Within r2SCAN+rVV10, the etch step *AsH2 + *AsH → *As + AsH3(g) (AsH3 forming from AsH2 and a neighbouring AsH; once the site has reacted with 3 HF) on bare GaAs(110) slab (1.35 nm² cell) (remark: the reference surface relaxed to a lower form; the saddle covers only a later part of the step) is found to have a As-H distance at the transition state (a bond that the reaction forms) of 1.79 Å, a scissile As–H bond length in the transition structure of 1.88 angstrom, a scissile As–Ga bond length in the transition structure of 2.43 angstrom and a lower bound on the magnitude of the TS imaginary frequency of 859 1/cm.